orthorhombic Pb2Sn2SeS3 in Cmmm, -0.5% [001] uniaxial strain / HISS / calculated band gap 0.00 eV
orthorhombic Mg2AlSi2 in Immm, +0.8% [010] uniaxial strain / optB88-vdW / density of electronic states g(E) within roughly 0.2 eV on either side of the Fermi level 0.358 states/eV per atom